First-principles data

formula & space group & system & method & remark & result \\
\hline
FeCo4Ga3 & R-3m & - & PBEsol & - & density of states within about 0.4 eV of the Fermi level 0.580 states/eV per atom; largest spin moment on one atom 2.768 μB \\
TaTi$_2$B$_6$ & P-31m, No. 162 & neutral antisite tantalum on the titanium sublattice, 54-atom cell & r2SCAN+SOC & - & density of states within about 0.4 eV of the Fermi level 0.219 states/eV per atom \\
In$_4$Pd$_5$Hf & P4/mmm, No. 123 & neutral antisite hafnium on the palladium sublattice (site 2 of 3), 40-atom cell & r2SCAN+SOC & - & density of states within about 0.4 eV of the Fermi level 0.403 states/eV per atom \\
CaYAgIn & F-43m & neutral Ag vacancy, 32-atom cell & HSE06 & - & density of states within about 0.4 eV of the Fermi level 0.426 states/eV per atom \\
Ni3Ti-type Pt$_3$Ti & - & platinum-site sodium (site 1 of 2), 8.33% Na & r2SCAN & doubtful: the average over energy may be far from the value at the Fermi level itself, and can even change the other way & density of states within about 0.4 eV of the Fermi level 0.485 states/eV per atom \\
Pb$_3$Zr$_5$Sb & P6$_3$/mcm, No. 193 & neutral antisite zirconium on the lead sublattice, 36-atom cell & rev-vdW-DF2 & - & density of states within about 0.4 eV of the Fermi level 0.631 states/eV per atom \\
Fe$_2$LaPN & Cmcm, No. 63 & phosphorus-site arsenic, 1 in 6 & HISS & doubtful: the cell isn't fully relaxed & density of states within about 0.4 eV of the Fermi level 0.149 states/eV per atom; spin polarisation near the Fermi level -73.43 %; net spin moment of the cell 41.68 μB; largest spin moment on one atom 3.253 μB \\
Au$_9$Ti & C2/m, No. 12 & gold-site cadmium (site 2 of 5), 1 in 27 & HSE06 & - & density of states within about 0.4 eV of the Fermi level 0.316 states/eV per atom \\
L12 AgPt$_3$ & Pm-3m, No. 221 & - & LDA & - & density of states within about 0.4 eV of the Fermi level 0.917 states/eV per atom \\
Ti$_8$C$_3$N$_5$ & P-1, No. 2 & neutral nitrogen vacancy (site 1 of 3), 32-atom cell & HISS & - & density of states within about 0.4 eV of the Fermi level 0.252 states/eV per atom \\
PbInTa$_4$C$_2$ & Amm2, No. 38 & - & r2SCAN+rVV10 & - & density of states within about 0.4 eV of the Fermi level 0.426 states/eV per atom \\
L12 Rh$_3$Ta & - & - & LDA & - & density of states within about 0.4 eV of the Fermi level 0.635 states/eV per atom \\
Cu$_5$Pd$_5$B$_2$ & F-43m, No. 216 & - & PBEsol & - & density of states within about 0.4 eV of the Fermi level 0.318 states/eV per atom \\
W$_3$TaS$_2$Se$_6$ & P3m1, No. 156 & - & HSE06+D3(BJ) & - & density of states within about 0.4 eV of the Fermi level 0.146 states/eV per atom \\
AlRh$_3$La$_2$ & R-3m, No. 166 & neutral antisite aluminum on the rhodium sublattice, 24-atom cell & HSE06 & - & density of states within about 0.4 eV of the Fermi level 0.418 states/eV per atom \\
AuPtRh$_2$Mg$_4$ & R-3m, No. 166 & neutral platinum vacancy, 32-atom cell & LAK & - & density of states within about 0.4 eV of the Fermi level 0.242 states/eV per atom \\